| compound | space group | case | functional | result |
|---|---|---|---|---|
| C10HgMn2O10 | P-1 | +4.5% equibiaxial strain in (010) | r2SCAN+rVV10 | distance from O to its farthest first-shell neighbor 1.148 Å; ε⊥ (normal to the (010) plane) -2.942 % |
| SiGe5O12 | Cm | at 1.5 GPa | r²SCAN | distance from O to its farthest first-shell neighbor 1.762 Å; change in cell volume -4.205 % |
| SrV10O15 | Cmce | uniaxial strain ∥ [010]: +1% | GGA-PBEsol | distance from O to its farthest first-shell neighbor 2.176 Å; average strain perpendicular to the loading direction -0.433 % |
| ordered Sn0.75Ge0.25O2 | Pmmm | -0.5% equibiaxial strain in (010) | r²SCAN | distance from O to its farthest first-shell neighbor 2.107 Å; ε⊥ (normal to the (010) plane) 0.209 % |